{"formula": "reaction Mo(CH2CHCH2)Cp(CO)2* → Mo(CH2CHCH)Cp(CO)2* + H* on Mo(110)", "xc": "r²SCAN+rVV10//rev-vdW-DF2", "remark": "this method puts whole depositions too far uphill", "reaction energy for separately adsorbed reactants and products [eV]": -1.17}
{"formula": "clean Ru(0001)", "case": "reaction [C5H5N]* + Ru(PhEt)(Et-chd) → [C5H5N]Ru(PhEt)* + Et-chd (Ru(PhEt)(Et-chd) = (1-ethyl-1,4-cyclohexadiene)(ethylbenzene)ruthenium) at a full inhibitor layer of pyridine (bound by pyridine → pyridine*; 2.5 per nm²), less one molecule per cell,, surface cell area 1.57 nm²", "xc": "rev-vdW-DF2//r²SCAN+rVV10", "remark": "not checked against measurements", "reaction energy including product desorption, relative to the separated reactants [eV]": -1.20}